Calculated properties

Pb-substituted polar orthorhombic HfO2 with Pb on 3.12% of cation sites and 1.56% of the O sites vacant to compensate it, fully relaxed, one Hf31PbO63 special quasirandom structure (SQS), single-domain, x_1 along the long axis and x_3 along P, with P referenced to fluorite / DFT (r2SCAN) (remark: not checked against measurements) / elastic constant C44: 93 GPa / elastic constant C55: 86 GPa / elastic constant C66: 123 GPa
polar orthorhombic (Pca21) ZrO2 with La on 6.25% of the cation sites and compensating vacancies on 1.56% of the O sites, (001) film at +2% biaxial strain, one quasi-random Zr30La2O63 cell, single domain, axis 1 the long one and 3 along the polarization as counted from fluorite / DFT (r2SCAN) (remark: not checked against measurements) / elastic constant C44: 73 GPa / elastic constant C55: 43 GPa / elastic constant C66: 76 GPa